Simulation summary

## hydroxylated α-cristobalite SiO2(101) with 4.9 single silanols per nm², reaction O-H* + Cr(acac)3 → O-Cr(acac)2* + Hacac (first ligand exchange), surface supercell of 1.63 nm²
rev-vdW-DF2//r2SCAN+rVV10 results
remark: not checked against measurements; a structure isn't fully relaxed
adsorption energy of the reactant before it reacts (negative values mean binding): -1.29 eV
energy change on going from the separated reactants to the separated products: 0.14 eV
energy of the separated products relative to the separated reactants, at the best site found: -0.37 eV
energy of the adsorbed products relative to the separated reactants, before desorption: -1.07 eV